{"compound": "180-degree domain wall on (11-20) in R3c-phase LiNbO3", "system": "the Y wall, at +3% biaxial strain across the polar axis", "method": "DFT-PBEsol", "remark": "not checked against measurements", "domain-wall sideways-motion barrier per unit area (entire wall advancing one step) [mJ/m²]": 31.1}